According to DFT-r2SCAN, an extra Ni atom in amorphous GeSe (Fermi level at mid-gap) (remark: not checked against measurements; a learned potential made the glass) has a most stable charge state of 0.00 e. At the HSE06 on r2SCAN geometries level, a single interstitial Co atom in a-Y2O3 (Fermi level at the middle of the band gap) (remark: not checked against measurements; a learned potential made the glass) shows a most stable charge state of 2 e. According to HSE06 on r2SCAN geometries, a single interstitial Ag atom in a-Zr2Al2O7 (Fermi level at the middle of the band gap) (remark: not checked against measurements; a learned potential made the glass) has a most stable charge state of 1 e. According to HSE06 on r2SCAN geometries, silicon on the phosphorus sublattice at the P-core Lomer dislocation in indium(III) phosphide (space group #216) (Burgers vector 1/2⟨110⟩, line along ⟨110⟩, glide plane (001), core structure: 5/7 ring, one defect per 16.7 Å of line) (remark: not checked against measurements; the crystal between the cell's cores is strongly sheared) has a most stable charge state (at the core, Fermi level at mid-gap) of -1 e, a most stable charge state (in the bulk, Fermi level at mid-gap) of -1 e and a transition level above the bulk valence band (0/-1, in the bulk) of 0.14 eV. At the DD-PBE0 on r2SCAN geometries level, interstitial W in a-SiCN:H with 39 at.% H (Fermi level at the middle of the band gap) (remark: not checked against measurements; the glass is a bond-switching model; no lower charge was tried) shows a most stable charge state of 0.00 e. At the PBEsol on r2SCAN geometries level, an extra Ni atom in hydrogenated amorphous silicon carbide (SiC:H) with 42% H (Fermi level at mid-gap) (remark: not checked against measurements; the glass is a bond-switching model) shows a most stable charge state of 0.00 e. At the DFT-r2SCAN level, a single interstitial La atom in a-La2Si2O7 (Fermi level at the middle of the band gap) (remark: not checked against measurements; a learned potential made the glass) shows a most stable charge state of 3 e. At the DFT-r2SCAN level, an interstitial Y atom in organosilicate glass (SiCOH) with a single methyl group per Si (Fermi level at the middle of the band gap) (remark: not checked against measurements; the glass is a bond-switching model; a higher charge may be more stable) shows a most stable charge state of 1 e.